Q: What does PBEsol give for Pd5Cu4 in I4/mmm (remark: without LO-TO splitting)?
A: The highest Γ-point phonon frequency is 226 cm-1.